- In2B2NAs3 in Amm2: HSEsol computed Eg 0.00 eV
- orthorhombic LiNaO6Ta2 in Amm2: HSE06@PBE computed Eg 4.33 eV
- trigonal Sc4SnTe7 in P-3m1: TPSSh computed Eg 0.68 eV
- In3Ga3P5As in P3m1: WC computed Eg 0.52 eV
- IrCuHgGa in I-4m2: HSE06 computed Eg 0.00 eV
- L12 Pd3Ti: SCAN computed Eg 0.00 eV
- hexagonal C2SeSn4Te in P-6m2, at a pressure of 9 GPa: HISS computed Eg 0.00 eV
- GaB5N3As3 in Cm, on the lattice of GaB5N3P3: r2SCAN computed Eg 0.00 eV
- rhombohedral Al5Co4Cu in R-3m, +3% biaxial strain in (0001), no Poisson relaxation: v2-sregTM computed Eg 0.00 eV
- orthorhombic CoY in Cmcm, uniaxial strain ε = -3% along [100]: HSE06 computed Eg 0.00 eV
- orthorhombic Co2Ge3Hf3W in Amm2: HSE12s+SOC computed Eg 0.00 eV
- rhombohedral ClHSTi in R3m, (0001) in-plane biaxial strain of +1.6%: rVV10 computed Eg 1.14 eV